Simulation summary

PBEsol predicts that Ba2LaNbO6 [C2/m, monoclinic] (under biaxial strain of -3% in the (100) plane) has a longest La–neighbour distance in the first coordination sphere of 2.444 angstrom and an out-of-plane strain ε_⊥ for the (100) orientation of 2.433 %.